First-principles data

Compound; Space group; Theory; Remark; Result
CoPd11Si6; Amm2, orthorhombic; DFT-r2SCAN; -; "maximum magnetic moment on an individual atom 1.40 μB; saturation magnetization 0.00 T; absolute DOS spin polarization at E_F 0.00 %; energetic preference for ferromagnetism over the lowest-lying alternative ordering -10 meV per magnetic atom"
BiCoMn2O6; P21/c, monoclinic; r²SCAN+U+rVV10; the magnetic order is undecided; "maximum magnetic moment on an individual atom 3.37 μB; saturation magnetization 0.00 T; energetic preference for ferromagnetism over the lowest-lying alternative ordering -5 meV per magnetic atom"